* Ge5Si7 in P2, no. 3, neutral Si vacancy (site 2 of 5), 48-atom cell, Ge-rich growth conditions: HSE06 (remark: doubtful: it includes the strain energy of another functional's geometry) defect formation energy 3.82 eV